Calculated properties

RuIn3 in P42/mnm (at 600 K) was studied in DFT (r2SCAN), where its 100 × F_cubic/F_harmonic at classical thermal displacements equals 22, its four-phonon scattering as a percentage of all scattering of heat-carrying phonons equals 10 and its coherence contribution to lattice thermal conductivity in percent equals 13.

tetragonal Ca3Mn2Ge3O12 garnet (at 300 K) was studied in r2SCAN+U, where its 100 × F_cubic/F_harmonic at classical thermal displacements equals 16, its four-phonon scattering as a percentage of all scattering of heat-carrying phonons equals 4 and its coherence contribution to lattice thermal conductivity in percent equals 30.

AgZn2GaS4 in I-42m (at 600 K) was studied in DFT (r2SCAN), where its 100 × F_cubic/F_harmonic at classical thermal displacements equals 29, its four-phonon scattering as a percentage of all scattering of heat-carrying phonons equals 36 and its coherence contribution to lattice thermal conductivity in percent equals 9.

InSnSe in P-3m1 (at 600 K) was studied in r2SCAN+rVV10, where its 100 × F_cubic/F_harmonic at classical thermal displacements equals 28, its four-phonon scattering as a percentage of all scattering of heat-carrying phonons equals 27 and its coherence contribution to lattice thermal conductivity in percent equals 4.

Within DFT (r2SCAN), NaLi2Sb in Fm-3m (at 300 K) is found to have a 100 × F_cubic/F_harmonic at classical thermal displacements of 21, a four-phonon scattering as a percentage of all scattering of heat-carrying phonons of 32 and a coherence contribution to lattice thermal conductivity in percent of 4.

molybdenum dinitride in P6_3/mmc (at 600 K) was studied in DFT (r2SCAN), where its 100 × F_cubic/F_harmonic at classical thermal displacements equals 14, its four-phonon scattering as a percentage of all scattering of heat-carrying phonons equals 2 and its coherence contribution to lattice thermal conductivity in percent equals 0.00.

monoclinic chromium(III) chloride (at 600 K) was studied in r2SCAN+U+rVV10, where its 100 × F_cubic/F_harmonic at classical thermal displacements equals 23, its four-phonon scattering as a percentage of all scattering of heat-carrying phonons equals 14 and its coherence contribution to lattice thermal conductivity in percent equals 5.

Ba3Mn2HfO9 in P63/mmc (at 300 K) was studied in r2SCAN+U, where its 100 × F_cubic/F_harmonic at classical thermal displacements equals 13, its four-phonon scattering as a percentage of all scattering of heat-carrying phonons equals 5 and its coherence contribution to lattice thermal conductivity in percent equals 7.

AuAl in P21/m (at 300 K) was studied in DFT (r2SCAN), where its 100 × F_cubic/F_harmonic at classical thermal displacements equals 23, its four-phonon scattering as a percentage of all scattering of heat-carrying phonons equals 16 and its coherence contribution to lattice thermal conductivity in percent equals 5.

Within DFT (r2SCAN), SrCaSi in Pnma (at 600 K) is found to have a 100 × F_cubic/F_harmonic at classical thermal displacements of 25, a four-phonon scattering as a percentage of all scattering of heat-carrying phonons of 15 and a coherence contribution to lattice thermal conductivity in percent of 15.

Within DFT (r2SCAN), Dy3WO6(BO3) in P63 (at 600 K) is found to have a 100 × F_cubic/F_harmonic at classical thermal displacements of 20, a four-phonon scattering as a percentage of all scattering of heat-carrying phonons of 11 and a coherence contribution to lattice thermal conductivity in percent of 37.

Ac4O2S3F2 in P-3m1 (at 300 K) was studied in DFT (r2SCAN), where its 100 × F_cubic/F_harmonic at classical thermal displacements equals 15, its four-phonon scattering as a percentage of all scattering of heat-carrying phonons equals 5 and its coherence contribution to lattice thermal conductivity in percent equals 3.